First-principles data

* orthorhombic lanthanum lutetium oxide: DD-RSH-CAM calculated maximum bandgap in the neighbourhood of the Fermi energy 7.706 eV, calculated energy gap between occupied and unoccupied states 7.706 eV; vs measured: optical gap 5.6 eV (perovskite)
* ordered Cd0.8Hg0.2S0.6Se0.4 (Imm2): TM hole effective mass m_h* harmonically averaged over directions 0.218 m_e
* AlSiO3 (P-31m): MACE-MPA-0 (machine-learned potential) Voigt–Reuss–Hill shear modulus 65.53 GPa, Hill-averaged Young's modulus 168.6 GPa, elastic stiffness coefficient c11 330.8 GPa, elastic stiffness coefficient c12 106.0 GPa, elastic stiffness coefficient c13 47.33 GPa, elastic stiffness coefficient c33 186.0 GPa
* SrScPd2Al (I-4m2), (1 0 0) surface, 4.3 Å film: vdW-DF (remark: doubtful: it includes the strain energy of another functional's geometry) surface energy per unit area 1.08 J/m²
* BaLaAgS3 (P21/m), neutral La vacancy, 24-atom cell, from the pure elements: MS0 (remark: doubtful: it includes the strain energy of another functional's geometry) defect formation enthalpy ΔH_f 8.30 eV
* Hf2Ti4In3 (C2/m), point defect In(Ti)⁰ (next to 2 Hf, 4 In and 6 Ti), 27-atom cell: hybrid DFT (HSE06) DOS within ~0.4 eV of E_F 0.491 states/eV per atom
* kotulskite (palladium monotelluride), point defect Bi(Pd), 4.17% Bi: DFT-PBEsol (remark: doubtful) DOS within ~0.4 eV of E_F 0.477 states/eV per atom
* Co3Ni4Al7 (Pm): SOGGA DOS within ~0.4 eV of E_F 0.545 states/eV per atom
* Ti2NbSn (P4/mmm), neutral Ti-on-Sn antisite, 32-atom cell, from the pure elements: DFT-PBEsol defect formation enthalpy ΔH_f 1.93 eV
* Rb2LiTiCl6 (P-3m1), (10-10) surface, 12.1 Å film: SOGGA workfunction 3.31 eV
* HfFeAl5 (P4/mmm), point defect Mo(Fe), 1 in 4: rev-vdW-DF2 DOS within ~0.4 eV of E_F 0.452 states/eV per atom
* Ag9ZnIn2 (P4/mmm), point defect V(In)⁰, 24-atom cell: DFT (r2SCAN) mean radial displacement of the defect's first coordination shell (positive outward) -0.045 angstrom, maximum change in position of a host atom 0.073 angstrom
* MgHgZnS3 (Imm2), (0 1 0) surface, 8.0 Å film: DFT-PBEsol electron affinity χ 4.24 eV
* CeCoC2 (Cc), (0 1 0) surface, 5.2 Å film: HISS (remark: doubtful: this k-mesh is coarse for a metal) electron affinity χ 2.69 eV
* Y6ZrO12 (R-3), neutral O vacancy (next to 3 Y and 1 Zr), 38-atom cell: hybrid DFT (HSE06) DOS within ~0.4 eV of E_F 0.517 states/eV per atom
* HfZr4Zn3 (P4/mmm), vanadium-on-zirconium substitution (next to 4 Hf, 4 Zn and 4 Zr), 1 in 16: DFT-PBEsol (remark: doubtful) total spin moment per cell 1.254 μB, maximum site-projected spin moment 1.087 μB